Relaxed structures from a DFT study of these cases:
- an N vacancy with added 2 H near the interface of Si3N4 on Si(001)
- an N vacancy near the interface of Si3N4 on Si(001)

They can include metastable forms and reference structures, such as a clean host or a free molecule. Learned potentials proposed many of the starting structures, and made any amorphous part.

A periodic cell (H20N71Si163, charge -1), relaxed in r2SCAN:
254
Lattice="11.5491 0 0 0 11.5491 0 0.5542 0.4135 28.1478" pbc="T T T"
N 6.884 3.534 0.026
Si 6.591 8.952 0.032
N 11.426 5.044 0.115
N 6.571 10.641 0.113
H 0.091 6.024 0.256
N 4.053 3.951 0.462
N 4.166 0.234 0.57
Si 9.719 0.454 0.78
Si 9.937 4.559 0.968
Si 9.736 8.465 0.971
Si 2.494 3.472 1.135
Si 5.656 3.804 1.201
Si 2.554 11.532 1.224
Si 2.826 7.729 1.317
Si 5.656 11.415 1.399
Si 5.226 7.837 1.531
Si 9.974 2.367 2.202
Si 2.131 5.667 2.333
Si 9.771 6.385 2.374
Si 5.892 5.811 2.5
Si 9.637 10.206 2.478
Si 5.999 1.919 2.565
Si 2.17 9.644 2.562
Si 2.273 1.815 2.695
Si 5.722 9.679 2.919
Si 8.042 2.161 3.714
Si 0.188 6.055 3.694
Si 0.204 2.146 3.778
Si 7.875 6.05 3.768
Si 0.105 9.882 3.76
Si 3.969 5.774 3.878
Si 7.829 9.846 3.946
Si 4.151 1.93 4.046
Si 3.844 9.736 4.208
Si 0.181 4.106 5.103
Si 7.928 4.076 5.109
Si 0.168 7.924 5.135
Si 0.167 0.222 5.187
Si 7.893 0.269 5.217
Si 7.85 7.885 5.237
Si 4.045 3.927 5.292
Si 3.947 7.701 5.309
Si 4.004 0.122 5.484
Si 9.825 4.056 6.511
Si 9.807 7.857 6.546
Si 9.808 0.176 6.593
Si 2.061 4.027 6.557
Si 6.016 4.027 6.553
Si 2.02 7.844 6.608
Si 5.925 7.836 6.592
Si 2.012 0.199 6.684
Si 6.01 0.182 6.677
Si 9.805 2.146 7.911
Si 9.806 5.946 7.929
Si 9.799 9.765 7.945
Si 2.034 2.15 7.983
Si 5.97 2.142 7.973
Si 2.049 5.928 7.955
Si 5.96 5.928 7.951
Si 2.061 9.763 7.971
Si 5.963 9.751 7.967
Si 4.003 2.148 9.293
Si 7.9 2.142 9.311
Si 11.678 2.145 9.344
Si 7.878 5.943 9.303
Si 11.703 5.927 9.332
Si 4.003 5.951 9.283
Si 7.874 9.731 9.331
Si 11.707 9.74 9.348
Si 4.012 9.769 9.303
Si 4.006 0.178 10.594
Si 7.874 0.172 10.595
Si 11.702 0.17 10.622
Si 3.993 4.064 10.679
Si 7.869 4.061 10.705
Si 11.704 4.056 10.738
Si 4.006 7.84 10.697
Si 7.859 7.812 10.733
Si 11.713 7.811 10.743
Si 5.937 0.209 11.924
Si 2.09 0.196 11.953
Si 5.91 4.079 12.043
Si 9.779 11.659 11.958
Si 2.101 4.072 12.089
Si 9.781 4.065 12.084
Si 2.106 7.822 12.115
Si 5.909 7.82 12.101
Si 9.778 7.775 12.104
Si 9.777 2.048 13.251
Si 2.129 2.095 13.346
Si 5.873 2.116 13.309
Si 2.056 9.845 13.324
Si 5.961 9.858 13.287
Si 9.777 9.749 13.352
Si 2.128 5.921 13.595
Si 5.873 5.906 13.565
Si 9.784 5.908 13.59
Si 7.838 2.012 14.537
Si 11.696 2.011 14.568
Si 4.023 9.998 14.575
Si 7.851 9.736 14.69
Si 11.689 9.754 14.708
Si 4.014 2.189 14.778
Si 7.8 5.84 14.934
Si 11.746 5.907 14.974
Si 4.012 5.914 15.112
Si 7.843 11.717 15.945
Si 4.095 8.201 15.987
Si 11.618 11.714 15.993
Si 4.003 0.273 16.104
Si 7.84 3.729 16.092
Si 11.683 3.771 16.071
Si 7.776 7.867 16.164
Si 11.833 7.95 16.241
Si 3.972 3.797 16.564
H 9.647 9.785 17.115
Si 9.688 0.674 17.3
Si 9.773 3.149 17.296
Si 9.759 8.299 17.32
Si 2.322 8.645 17.411
Si 6.005 11.704 17.394
Si 1.974 11.781 17.356
Si 5.896 8.526 17.461
Si 6.13 3.213 17.659
Si 1.78 3.285 17.684
N 6.057 10.131 18.178
N 2.11 10.244 18.204
N 1.607 1.625 18.433
N 6.224 1.548 18.465
N 2.732 7.519 18.642
N 5.641 7.383 18.733
H 6.323 6.628 18.756
N 9.769 3.978 18.884
N 6.6 4.333 18.95
N 1.312 4.487 18.855
H 6.806 10.096 18.882
H 11.635 7.548 19.105
N 3.979 5.159 19.397
Si 4.146 6.881 19.414
Si 9.97 11.161 19.428
N 11.197 9.928 19.481
Si 9.93 8.699 19.621
Si 8.172 4.048 19.678
Si 11.336 4.271 19.741
Si 1.418 7.435 19.805
Si 1.322 10.199 19.77
Si 0.811 1.393 20.032
N 8.807 10.062 20.116
Si 6.3 1.686 20.245
Si 5.286 4.335 20.196
Si 2.406 4.968 20.215
N 10.707 0.87 20.262
H 10.092 1.645 20.486
N 7.732 2.606 20.642
N 0.524 2.944 20.64
N 4.989 2.721 20.664
N 1.774 8.88 20.678
N 1.725 11.599 20.739
N 1.552 6.22 20.833
H 4.006 10.44 20.805
H 6.21 8.728 20.94
N 9.331 7.751 20.977
N 8.341 5.035 21.09
N 4.138 7.267 21.155
N 10.877 5.032 21.259
N 5.792 0.551 21.48
N 5.714 5.173 21.642
H 6.503 5.801 21.573
Si 8.396 9.213 21.582
Si 9.568 6.128 21.663
Si 3.119 8.523 21.666
N 6.664 9.235 21.701
N 3.102 4.525 21.784
N 3.952 10.103 21.773
Si 11.245 3.483 22.023
Si 8.283 3.566 21.991
Si 4.633 1.897 22.182
Si 4.222 5.821 22.192
N 9.782 2.737 22.345
Si 5.697 10.553 22.263
H 11.623 8.744 22.368
Si 2.452 11.476 22.385
H 3.765 0.599 22.66
H 1.741 1.178 22.797
Si 2.646 3.194 22.767
H 11.031 11.637 22.813
N 11.368 8.026 23.035
N 0.877 3.223 23.191
N 2.536 8.181 23.166
N 8.991 9.534 23.221
H 0.946 5.213 23.424
N 9.311 6.427 23.399
N 8.015 3.807 23.705
N 8.217 0.942 23.847
N 5.381 2.027 23.818
Si 1.187 7.46 23.84
Si 9.871 8.084 23.807
N 10.904 11.53 23.82
Si 9.129 2.408 23.888
N 4.241 5.982 23.927
N 2.125 10.738 23.961
N 6.032 10.807 23.977
N 1.393 5.835 24.08
Si 9.239 11.079 24.162
Si 6.561 0.887 24.407
N 3.073 3.563 24.398
H 4.465 7.862 24.393
Si 8.421 5.334 24.465
Si 2.708 9.195 24.508
Si 0.502 2.822 24.798
Si 2.829 5.237 24.752
N 4.355 8.778 24.822
Si 0.809 11.547 24.797
N 7.07 6.304 24.883
N 10.329 2.549 25.021
Si 5.517 5.646 25.006
Si 4.461 2.824 25.075
Si 5.602 9.775 25.312
N 1.43 8.329 25.374
N 1.292 1.509 25.521
N 10.121 8.39 25.544
N 5.258 4.152 25.797
N 8.822 10.837 25.841
N 11.978 4.104 25.915
N 9.137 4.893 25.999
N 6.582 1.008 26.163
Si 10.346 3.741 26.218
N 11.9 10.684 26.154
N 3.926 1.758 26.326
N 7.017 8.845 26.288
Si 11.689 8.995 26.265
Si 8.853 9.226 26.343
Si 6.802 7.074 26.439
N 2.83 5.383 26.495
N 4.775 10.603 26.526
N 5.229 6.527 26.577
Si 2.3 1.741 26.931
Si 5.043 0.661 26.991
H 4.102 10.041 27.03
Si 8.008 11.94 27.006
Si 4.458 5.086 27.066
Si 1.431 4.608 27.153
H 10.249 3.259 27.597
Si 8.61 5.08 27.662
N 7.821 6.585 27.69
Si 12.009 11.06 27.822
N 9.043 1.324 27.884
N 2.073 3.208 27.938
H 3.002 8.327 28.034
N 11.632 9.226 28.04
N 2.037 11.899 27.989
H 7.772 2.978 28.114
H 8.423 7.309 28.067
N 8.873 9.009 28.058

A periodic cell (H20N71Si163, charge +1), relaxed in r2SCAN:
254
Lattice="11.5491 0 0 0 11.5491 0 0.5542 0.4135 28.1478" pbc="T T T"
N 6.835 3.539 0.009
N 11.379 5.006 0.103
Si 6.579 8.96 0.066
N 6.552 10.648 0.122
H 0.112 5.954 0.325
N 4.051 3.914 0.515
N 4.148 0.238 0.565
Si 9.714 0.429 0.793
Si 9.914 4.522 1.01
Si 9.723 8.438 0.992
Si 2.478 3.444 1.171
Si 2.542 11.511 1.237
Si 5.662 3.791 1.251
Si 2.819 7.722 1.328
Si 5.637 11.422 1.412
Si 5.216 7.832 1.552
Si 9.969 2.335 2.227
Si 2.125 5.662 2.349
Si 9.758 6.368 2.39
Si 5.892 5.811 2.524
Si 9.634 10.189 2.487
Si 6.002 1.906 2.594
Si 2.166 9.632 2.578
Si 2.257 1.786 2.717
Si 5.714 9.683 2.929
Si 8.042 2.147 3.739
Si 0.182 6.05 3.705
Si 0.197 2.138 3.802
Si 7.871 6.045 3.791
Si 0.102 9.882 3.771
Si 3.966 5.77 3.892
Si 7.823 9.845 3.954
Si 4.144 1.927 4.059
Si 3.84 9.733 4.222
Si 0.18 4.105 5.113
Si 7.929 4.07 5.124
Si 0.165 7.924 5.142
Si 0.164 0.216 5.204
Si 7.895 0.261 5.235
Si 7.85 7.888 5.248
Si 4.044 3.924 5.303
Si 3.947 7.7 5.32
Si 4.004 0.12 5.497
Si 9.827 4.059 6.52
Si 9.809 0.176 6.608
Si 2.06 4.031 6.563
Si 6.017 4.028 6.561
Si 2.019 7.848 6.612
Si 5.927 7.839 6.601
Si 9.808 7.862 6.555
Si 2.013 0.202 6.692
Si 6.011 0.184 6.688
Si 9.811 2.152 7.917
Si 9.81 5.952 7.935
Si 5.974 2.147 7.98
Si 2.037 2.155 7.985
Si 2.051 5.934 7.956
Si 5.965 5.931 7.956
Si 2.066 9.767 7.974
Si 5.969 9.756 7.976
Si 9.805 9.768 7.956
Si 4.005 2.158 9.292
Si 7.908 2.154 9.313
Si 11.685 2.156 9.346
Si 11.71 5.938 9.332
Si 4.005 5.961 9.28
Si 7.884 5.953 9.308
Si 7.882 9.743 9.339
Si 4.017 9.778 9.304
Si 11.716 9.749 9.351
Si 4.014 0.19 10.59
Si 7.89 0.189 10.598
Si 11.715 0.182 10.62
Si 3.995 4.076 10.673
Si 7.879 4.072 10.708
Si 11.714 4.068 10.736
Si 7.87 7.823 10.735
Si 11.726 7.822 10.741
Si 4.012 7.85 10.693
Si 5.948 0.232 11.913
Si 2.101 0.213 11.951
Si 5.912 4.094 12.031
Si 9.799 11.681 11.959
Si 2.109 4.089 12.089
Si 9.796 4.082 12.081
Si 2.117 7.839 12.114
Si 5.915 7.837 12.092
Si 9.796 7.791 12.1
Si 2.145 2.113 13.343
Si 5.882 2.138 13.301
Si 9.809 2.071 13.255
Si 9.795 9.768 13.341
Si 2.069 9.864 13.32
Si 5.973 9.88 13.265
Si 5.881 5.92 13.546
Si 2.139 5.941 13.591
Si 9.803 5.927 13.582
Si 7.856 2.036 14.512
Si 11.728 2.035 14.584
Si 4.042 10.036 14.557
Si 7.862 9.753 14.66
Si 11.703 9.787 14.704
Si 4.026 2.206 14.777
Si 7.81 5.86 14.903
Si 11.762 5.932 14.976
Si 4.027 5.939 15.099
Si 7.848 11.736 15.903
Si 4.125 8.233 15.955
Si 11.634 11.736 16.007
Si 4.008 0.295 16.111
Si 7.882 3.761 16.056
Si 11.731 3.802 16.09
Si 7.77 7.882 16.125
Si 11.832 7.982 16.233
Si 4.005 3.824 16.553
H 9.601 9.792 17.14
Si 9.676 0.69 17.271
Si 9.809 3.168 17.267
Si 9.732 8.301 17.297
Si 5.916 8.566 17.44
Si 2.354 8.69 17.365
Si 6.027 11.728 17.361
Si 1.984 11.801 17.378
Si 6.185 3.255 17.615
Si 1.824 3.312 17.725
N 6.074 10.165 18.165
N 2.101 10.251 18.226
N 6.281 1.583 18.426
N 1.622 1.647 18.476
N 2.774 7.482 18.561
H 6.38 6.679 18.742
N 5.684 7.421 18.731
N 9.832 4.024 18.858
N 6.687 4.389 18.912
H 11.582 7.205 18.894
H 6.815 10.125 18.877
N 1.37 4.531 18.951
N 4.054 5.17 19.437
Si 4.205 6.907 19.394
N 11.116 9.883 19.422
Si 9.912 11.149 19.379
Si 1.348 7.382 19.534
Si 8.255 4.092 19.646
Si 9.803 8.708 19.607
Si 11.354 4.258 19.746
Si 1.233 10.161 19.745
Si 0.761 1.363 20.034
N 8.735 10.073 20.115
N 10.649 0.863 20.215
Si 6.433 1.719 20.171
Si 5.422 4.376 20.155
Si 2.507 4.97 20.225
H 10.02 1.648 20.341
N 7.846 2.637 20.572
N 1.609 8.772 20.573
N 5.152 2.784 20.662
N 0.479 2.918 20.65
N 1.747 6.377 20.808
N 1.583 11.528 20.763
H 3.956 10.603 20.887
N 9.286 7.765 20.996
H 6.116 8.76 21.003
N 8.409 5.044 21.085
N 4.181 7.271 21.172
N 10.958 5.069 21.268
N 6.018 0.616 21.488
Si 2.59 7.769 21.513
N 5.819 5.184 21.64
H 6.601 5.825 21.595
Si 8.332 9.233 21.599
Si 9.595 6.154 21.68
N 6.595 9.278 21.74
N 3.122 4.527 21.821
N 3.933 10.553 21.909
Si 11.172 3.462 22.002
Si 8.291 3.579 21.979
Si 4.953 1.892 22.122
H 3.513 1.724 22.172
Si 4.366 5.837 22.212
Si 5.673 10.64 22.296
Si 2.428 11.359 22.33
N 9.746 2.724 22.378
H 11.631 8.616 22.417
H 2.024 1.141 22.81
H 11.019 11.575 22.817
N 11.322 7.883 23.049
Si 2.144 4.049 23.09
N 2.442 7.981 23.133
N 0.729 3.176 23.233
N 8.978 9.528 23.23
N 9.292 6.401 23.417
N 7.988 3.812 23.706
N 5.413 2.05 23.815
Si 9.822 8.068 23.829
N 10.888 11.524 23.828
N 8.205 0.939 23.871
Si 9.085 2.408 23.916
N 4.333 5.993 23.949
Si 1.119 7.317 23.898
N 2.047 10.629 23.898
N 6.026 10.837 24.013
N 1.527 5.624 24.05
Si 9.222 11.075 24.185
H 4.512 7.887 24.269
N 3.047 3.624 24.434
Si 2.67 9.096 24.404
Si 6.571 0.888 24.458
Si 8.425 5.316 24.493
H 0.828 5.158 24.697
N 4.324 8.77 24.736
Si 11.959 2.71 24.846
Si 0.795 11.467 24.794
Si 3.038 5.291 24.941
N 7.106 6.303 24.941
N 10.264 2.511 25.084
Si 4.422 2.795 25.051
Si 5.581 5.634 25.073
Si 5.56 9.769 25.3
N 1.391 8.211 25.364
N 1.28 1.445 25.513
N 10.093 8.372 25.554
N 5.174 4.151 25.806
N 11.973 4.092 25.889
N 8.815 10.836 25.858
N 9.135 4.874 26.032
N 6.57 1.023 26.195
N 11.929 10.608 26.155
N 3.904 1.713 26.281
Si 10.324 3.719 26.271
N 6.999 8.846 26.293
Si 11.672 8.932 26.287
Si 8.832 9.227 26.364
Si 6.821 7.091 26.492
N 4.742 10.578 26.526
N 2.827 5.427 26.622
N 5.255 6.503 26.62
Si 2.295 1.688 26.934
Si 5.028 0.636 26.998
Si 8.003 11.943 27.035
H 4.086 10.018 27.055
Si 1.416 4.563 27.197
Si 4.48 5.08 27.156
H 10.338 3.232 27.646
Si 8.594 5.072 27.705
N 7.842 6.591 27.728
Si 12.003 11.013 27.83
N 9.048 1.331 27.889
N 2.078 3.164 27.923
H 3.002 8.327 28.042
N 11.619 9.177 28.048
N 2.032 11.861 27.988
H 7.72 2.983 28.092
H 8.434 7.309 28.13
N 8.859 9.018 28.074

A periodic cell (H20N71Si163, charge +1), relaxed in r2SCAN:
254
Lattice="11.5491 0 0 0 11.5491 0 0.5542 0.4135 28.1478" pbc="T T T"
N 6.871 3.527 0.024
N 11.41 5.025 0.097
Si 6.575 8.945 0.075
N 6.547 10.634 0.12
H 0.128 5.981 0.303
N 4.057 3.904 0.469
N 4.15 0.206 0.57
Si 9.714 0.443 0.822
Si 9.935 4.544 0.99
Si 9.723 8.45 0.999
Si 2.493 3.449 1.156
Si 5.659 3.787 1.224
Si 2.542 11.511 1.244
Si 2.818 7.721 1.328
Si 5.64 11.409 1.419
Si 5.213 7.822 1.556
Si 9.974 2.359 2.229
Si 2.133 5.657 2.344
Si 9.769 6.374 2.387
Si 5.891 5.798 2.516
Si 9.629 10.194 2.499
Si 5.999 1.907 2.585
Si 2.161 9.63 2.579
Si 2.268 1.796 2.713
Si 5.717 9.672 2.935
Si 8.04 2.153 3.733
Si 0.19 6.048 3.704
Si 0.204 2.142 3.799
Si 7.874 6.042 3.782
Si 0.101 9.879 3.776
Si 3.969 5.767 3.891
Si 7.822 9.843 3.964
Si 4.149 1.925 4.059
Si 3.838 9.73 4.223
Si 0.184 4.105 5.115
Si 7.928 4.072 5.123
Si 0.167 7.92 5.144
Si 0.166 0.219 5.202
Si 7.894 0.265 5.234
Si 7.851 7.88 5.248
Si 4.046 3.922 5.303
Si 3.948 7.696 5.32
Si 4.005 0.117 5.497
Si 9.828 4.057 6.519
Si 9.81 0.176 6.606
Si 2.063 4.029 6.566
Si 6.018 4.028 6.562
Si 2.021 7.844 6.615
Si 5.928 7.836 6.601
Si 9.809 7.856 6.555
Si 2.014 0.2 6.692
Si 6.011 0.184 6.689
Si 9.811 2.15 7.917
Si 9.811 5.947 7.937
Si 5.974 2.146 7.981
Si 2.038 2.152 7.987
Si 2.053 5.93 7.959
Si 5.964 5.93 7.959
Si 2.066 9.765 7.975
Si 5.969 9.753 7.975
Si 9.805 9.765 7.953
Si 4.005 2.156 9.294
Si 7.908 2.151 9.314
Si 11.685 2.152 9.348
Si 7.884 5.95 9.309
Si 11.71 5.932 9.335
Si 4.005 5.958 9.284
Si 7.882 9.739 9.338
Si 4.017 9.775 9.305
Si 11.715 9.745 9.351
Si 4.013 0.187 10.592
Si 7.888 0.185 10.597
Si 11.713 0.177 10.623
Si 3.995 4.072 10.678
Si 7.877 4.069 10.709
Si 11.713 4.063 10.739
Si 4.012 7.848 10.695
Si 7.868 7.82 10.735
Si 11.726 7.818 10.743
Si 5.948 0.227 11.915
Si 2.1 0.207 11.953
Si 5.912 4.089 12.035
Si 9.794 11.676 11.961
Si 2.108 4.083 12.092
Si 9.792 4.077 12.084
Si 2.117 7.835 12.118
Si 5.914 7.834 12.095
Si 9.794 7.786 12.098
Si 2.138 2.106 13.346
Si 5.878 2.132 13.303
Si 9.797 2.066 13.257
Si 9.795 9.76 13.342
Si 2.074 9.86 13.326
Si 5.976 9.877 13.269
Si 2.139 5.935 13.595
Si 5.879 5.917 13.55
Si 9.799 5.924 13.583
Si 7.847 2.029 14.522
Si 11.717 2.032 14.582
Si 4.048 10.031 14.567
Si 7.865 9.742 14.664
Si 11.704 9.785 14.704
Si 4.021 2.196 14.777
Si 7.808 5.857 14.907
Si 11.758 5.931 14.974
Si 4.026 5.929 15.105
Si 7.853 11.722 15.907
Si 4.135 8.223 15.959
Si 11.629 11.734 16.005
Si 4.016 0.293 16.122
Si 7.861 3.759 16.065
Si 11.705 3.801 16.084
Si 7.773 7.874 16.137
Si 11.839 7.982 16.232
Si 3.99 3.806 16.557
H 9.609 9.796 17.143
Si 9.676 0.691 17.279
Si 9.785 3.172 17.274
Si 9.742 8.305 17.299
Si 2.366 8.683 17.364
Si 6.041 11.704 17.373
Si 1.979 11.802 17.372
Si 5.917 8.539 17.459
Si 6.172 3.229 17.628
Si 1.796 3.322 17.712
N 6.081 10.141 18.181
N 2.103 10.253 18.223
N 6.325 1.557 18.436
N 1.601 1.65 18.47
N 2.785 7.462 18.55
N 5.679 7.386 18.746
H 6.384 6.654 18.78
N 9.793 4.039 18.86
N 1.324 4.549 18.923
H 11.589 7.271 18.894
H 6.838 10.107 18.876
N 6.612 4.328 18.959
N 4.011 5.113 19.425
Si 4.198 6.853 19.398
Si 9.911 11.163 19.396
Si 1.363 7.401 19.526
N 11.125 9.903 19.451
Si 9.819 8.719 19.607
Si 8.215 4.123 19.66
Si 11.32 4.275 19.738
Si 1.249 10.162 19.745
Si 0.735 1.387 20.019
N 8.735 10.075 20.118
N 10.633 0.884 20.239
Si 6.512 1.694 20.18
Si 5.317 4.244 20.196
Si 2.454 4.961 20.219
H 10.005 1.665 20.401
N 7.848 2.682 20.597
N 0.501 2.944 20.648
N 1.673 8.789 20.567
N 5.077 2.591 20.688
N 1.711 6.377 20.796
N 1.574 11.548 20.759
N 9.299 7.778 20.994
H 6.115 8.777 20.966
H 4.049 11.306 20.962
N 8.385 5.088 21.093
N 4.159 7.217 21.18
N 10.948 5.093 21.252
N 6.316 0.575 21.495
Si 2.564 7.721 21.533
H 6.584 5.657 21.569
Si 8.352 9.221 21.599
N 5.764 5.065 21.651
Si 9.599 6.174 21.684
N 6.592 9.235 21.743
N 3.099 4.517 21.783
Si 11.245 3.525 22.027
Si 8.319 3.614 21.989
N 4.058 11.366 21.987
Si 4.955 1.605 22.113
Si 4.33 5.773 22.208
H 3.318 2.167 22.298
Si 5.884 10.686 22.325
N 9.797 2.792 22.378
Si 2.301 11.467 22.363
H 11.608 8.789 22.508
H 1.805 1.199 22.825
Si 2.501 3.369 22.848
H 10.997 11.612 22.819
N 11.32 7.994 23.067
N 2.433 8.063 23.131
N 0.839 3.17 23.211
N 8.958 9.541 23.236
N 9.313 6.422 23.423
N 7.995 3.816 23.702
N 5.353 1.921 23.794
Si 9.823 8.091 23.843
N 10.887 11.518 23.829
N 8.234 0.968 23.89
Si 9.12 2.432 23.904
N 4.258 5.961 23.925
Si 1.104 7.42 23.941
N 2.06 10.687 23.896
N 6.153 10.805 24.031
N 1.391 5.784 24.1
H 4.514 7.908 24.213
Si 9.221 11.083 24.197
N 3.092 3.561 24.395
Si 2.695 9.15 24.412
Si 6.608 0.884 24.485
Si 8.418 5.328 24.486
H 0.647 5.266 24.567
N 4.362 8.806 24.666
Si 12.015 2.759 24.828
Si 2.864 5.253 24.788
Si 0.778 11.509 24.815
N 7.071 6.299 24.892
Si 5.533 5.621 25.025
N 10.311 2.528 25.051
Si 4.459 2.777 25.066
Si 5.61 9.747 25.302
N 1.421 8.355 25.384
N 1.306 1.471 25.507
N 10.103 8.392 25.567
N 5.262 4.11 25.774
N 11.978 4.084 25.908
N 8.802 10.833 25.866
N 9.138 4.877 26.013
N 6.579 1.034 26.209
N 11.875 10.682 26.178
N 3.919 1.724 26.312
Si 10.335 3.72 26.253
N 6.996 8.828 26.288
Si 11.673 8.999 26.301
Si 8.829 9.222 26.374
N 2.843 5.342 26.515
Si 6.796 7.064 26.457
N 4.752 10.581 26.487
N 5.227 6.486 26.578
Si 2.302 1.705 26.945
Si 5.034 0.63 27.006
H 4.096 10.018 27.013
Si 4.475 5.034 27.082
Si 8.008 11.938 27.05
Si 1.436 4.572 27.178
H 10.287 3.229 27.626
Si 8.605 5.072 27.688
N 7.824 6.578 27.694
N 9.049 1.322 27.908
N 2.07 3.171 27.939
Si 11.996 11.053 27.857
H 3.003 8.324 28.041
N 2.034 11.872 27.993
H 7.765 2.972 28.12
H 8.41 7.305 28.092
N 8.854 9.004 28.081
N 11.617 9.217 28.06
